1. ZnTe (space group P6_422): AFQMC on cohesion (against r2SCAN+rVV10) correction by AFQMC to the cohesive energy -0.15 eV per atom
2. In2V2O7 (space group Fd-3m): r2SCAN+U net magnetic moment 0.2 μB/atom